Computed values

r²SCAN molecular dynamics gives the recoil ejection of F from the surface of rearranged form of amorphous SiO2 with F (fluorine at the very top of the slab, attached through 1 F–Si bond, recoiling perpendicularly outward, 0 K, 1.45 nm² cell) (remark: not checked against measurements; a learned potential made the glass) an estimated outward kinetic energy E_k retained by the fluorine atom after ejection by a recoil of 8.741 eV of 0.21 eV and an estimated outward kinetic energy E_k retained by the fluorine atom after ejection by a recoil of 10.21 eV of 2.07 eV.
r²SCAN molecular dynamics gives the recoil ejection of F from the surface of Si(100)-(2×1):Cl surface (one Cl per dimer atom) after substitution of F for Cl at 1.7 sites/nm² (F recoil perpendicular to and away from the surface, site 0.44 Å below the outermost atom, 1 F–Si surface bond, cell area 1.18 nm², 0 K) (remark: not checked against measurements) an estimated outward kinetic energy E_k retained by the fluorine atom after ejection by a recoil of 6.889 eV of 0.22 eV and an estimated outward kinetic energy E_k retained by the fluorine atom after ejection by a recoil of 8.357 eV of 1.94 eV.
r²SCAN molecular dynamics gives the recoil ejection of F from the surface of slab of Si0.5Ge0.5(100)-(2×1) with each dimer atom capped by a single H and HF subsequently added at an areal density of 4.9 nm⁻² (fluorine at the very top of the slab, attached through 1 F–Si bond, recoiling perpendicularly outward, 0 K, 1.22 nm² cell) (remark: not checked against measurements) an estimated outward kinetic energy E_k retained by the fluorine atom after ejection by a recoil of 7.923 eV of 0.01 eV and an estimated outward kinetic energy E_k retained by the fluorine atom after ejection by a recoil of 9.733 eV of 2.33 eV.